First-principles data

PBEsol on HSE06 geometries gives Mg on Al's site next to interstitial H in α-Al2O3 (R-3c) (charge +2, spin 1, about C1 symmetry, nucleus: Al with 6 O at 1.83 to 2.00 Å, 3.26 Å from the atom with the most spin) (remark: the isotropic part lacks core polarization) an isotropic component of the aluminum-27 hyperfine interaction of -9.81 MHz and a ²⁷Al dipolar hyperfine coupling b (A_∥ = a_iso + 2b) of 0.34 MHz.
PBEsol on HSE06 geometries gives the point defect Nᵢ in wurtzite aluminum nitride (charge +2, spin 1/2, about C1 symmetry, nucleus: Al with 4 N at 1.82 to 1.93 Å, 1.93 Å from the atom with the most spin) (remark: the isotropic part lacks core polarization) an isotropic component of the aluminum-27 hyperfine interaction of 12.3 MHz and a ²⁷Al dipolar hyperfine coupling b (A_∥ = a_iso + 2b) of 3.36 MHz.